Simulation summary

N_O in amorphous In-Zn oxide (In:Zn = 1:2), charge +1, as N bonded to an O, with O bonded to Zn at 2.05 Å, In at 2.10 Å, Zn at 2.10 Å, Zn at 2.43 Å, and N bonded to Zn at 1.96 Å, In at 2.17 Å, In at 2.35 Å | DFT-r2SCAN (remark: a learned potential made the glass) | r(O–N) 1.565 Å | highest local vibrational mode frequency of the defect (harmonic, frozen host) 723 cm⁻¹ | QTAIM charge of that O atom -0.93 e | QTAIM charge of that N atom -0.89 e